DFT results

| formula | space group | case | theory | remark | result |
|---|---|---|---|---|---|
| Pt5Pd | P4/mmm | Cd substituting for Pd, 1 in 4 | DFT-r2SCAN | - | substitution energy -1.0 eV |
| chalcopyrite copper thiogallate | - | ruthenium-for-copper substitution (Ru_Cu), 1 in 10 | DFT (LDA) | - | total spin magnetic moment of the cell 3 Bohr magnetons; largest single-site spin moment (m_max) 1.706 Bohr magnetons |
| HfLa2O5 | C2/c | neutral missing oxygen atom (v_O) (site 3 of 3), 48-atom cell | DFT-HSE06 | - | average outward displacement of the defect's nearest neighbors 0.042 Å; greatest distance moved by any host atom 0.093 Å |
| SnHgLi2S3Te | Cm | - | PET-OMAD-S+D3(BJ) (machine-learned potential) | - | θD^el 195.0 K |
| FeReP(0 1 0) slab | Pnma | 7.5 Å film | DFT-PBEsol | - | average nearest-neighbour interatomic distance 2.236 Å; extent of the slab's atomic coordinates along the surface normal 5.783 Å; smallest interatomic separation 2.167 Å |
| BaCa3Al8 | Cm | Sn substituting for Al (site 2 of 4), 1 in 24 | DFT-HSE06 | - | electronic density of states near the Fermi level (within about 0.4 eV) 0.421 states/eV per atom |
| InSc2Se(11-20) slab | R-3m | 5.4 Å film | DFT-r2SCAN | - | average nearest-neighbour interatomic distance 2.727 Å; extent of the slab's atomic coordinates along the surface normal 4.241 Å; smallest interatomic separation 2.602 Å |
| RhNiCu4 | P4/mmm | - | DFT-PBEsol | without LO-TO splitting | highest-frequency Γ mode without LO–TO splitting 275 cm⁻¹ |
| Zr6AlO | R-3 | neutral Al vacancy, 32-atom cell | DFT-r2SCAN | - | average outward displacement of the defect's nearest neighbors 0.086 Å; greatest distance moved by any host atom 0.160 Å |
| In4CuNi | P4/mmm | - | PET-OMat-S (machine-learned potential) | - | shear modulus (VRH average) 28.18 GPa; Young's modulus (Voigt–Reuss–Hill average) 73.29 GPa; elastic modulus C11 99.14 GPa; elastic modulus C12 45.96 GPa; elastic modulus C13 40.55 GPa; elastic modulus C33 99.07 GPa |
| Hf6N5(1 1 0) slab | C2/m | 9.1 Å film | DFT-r2SCAN | - | electronic density of states near the Fermi level (within about 0.2 eV) 0.411 states/eV per atom |
| Hf2Si (dihafnium silicide) | I4/mcm | (1 0 0) face, 6.5 Å film | PET-OMat-S (machine-learned potential) | - | specific surface energy 2.4 J m⁻² |
| CuAg3 | P6_3/mmc | - | DFT-PBEsol | - | average volume per atom 15 Å³ per atom |
| CdSiAs2 (cadmium silicon diarsenide) | P-4m2 | aluminum-for-silicon substitution (Al_Si), 1 in 8 | DFT (LDA) | doubtful: it includes the strain energy of another functional's geometry | substitution energy -1.0 eV |
| In5Al2P7 | P1 | Sn substituting for Al (site 1 of 2), 1 in 4 | MS-B86bl | - | theoretical largest Eg near the Fermi energy 1.167 eV; theoretical E_LUMO − E_HOMO 0.000 eV |
| BiCaS2Br(1 0 0) slab | C2/m | 13.2 Å film | DFT-HSE06 | - | average nearest-neighbour interatomic distance 2.661 Å; extent of the slab's atomic coordinates along the surface normal 11.62 Å; smallest interatomic separation 2.448 Å |